First-principles data

## Ni on Ti sites of the (011) twin boundary in the C54 polymorph of TiSi2, 0.88 solute atoms nm⁻², cell setting with a shortest and c longest
GGA-PBEsol results
remark: not checked against measurements
lowest segregation energy relative to the same kind of site in bulk TiSi2 (negative if bound): -0.03 eV